DFT results

CaFeN₃ (space group Cmcm) by PBEsol → mean atomic volume 12 Å3/atom
NpAsS (space group P4/nmm) by LDA → total magnetic moment per atom 1.2 μB/atom
ordered AuCd₀.₅Zn₀.₅ (space group P4/mmm), initial space group Cmmm by vdW-DF3-opt2 → theoretical band-gap energy 0.0 eV
Ba₂ZrBiO₆ (space group P2₁/c) by SevenNet-l3i5 (machine-learned potential) (remark: doubtful) → formation energy from the elements -2.5 eV/atom